tetragonal intermetallic NbRu$_{4}$Al$_{3}$ in I4/mmm, No. 139 was studied in PBEsol, where its formation enthalpy equals -0.64 eV per atom.
CaFe2C2 in I4/mmm was studied in r2SCAN-L, where its formation enthalpy equals -0.12 eV per atom.
Within SevenNet-l3i5 (machine-learned potential), Cu3Pb3Se5Te in P3m1 is found to have a formation enthalpy of -0.21 eV per atom.
rhombohedral scandium indium sulfide ScIn$_{3}$S$_{6}$ in R32, No. 155 (R32 order with 50% unlike pairs) was studied in vdW-DF-cx (remark: doubtful: it includes the strain energy of another functional's geometry), where its formation enthalpy equals -1.12 eV per atom.